Calculated properties

SevenNet-0 (machine-learned potential) gives Hf3TiN (Pm-3m) a volume of 18.1 Å³ per atom.

PET-OMat-S (machine-learned potential) predicts that Ag2As2CuFeO8 (P-4) (remark: doubtful: it relaxed to a cell whose proportions differ from the given one's by over 8%) has a volume of 15.2 Å³ per atom.

SOGGA predicts that HfTi5Si4 (P4/m) has a volume of 15.2 Å³ per atom.

WC gives SrMgIn3 (I-4m2) a volume of 27.6 Å³ per atom.

GGA-PBEsol gives Si2Ti2V (P4/mbm) a volume of 14.2 Å³ per atom.

GGA-PBEsol gives Nb3Pt2Zr3 (R32) a volume of 18.1 Å³ per atom.

GGA-PBEsol predicts that NiPd4Pt (P1) has a volume of 14.1 Å³ per atom.

MACE-MPA-0 (machine-learned potential) predicts that TaNiSi (R-3m) has a volume of 15.3 Å³ per atom.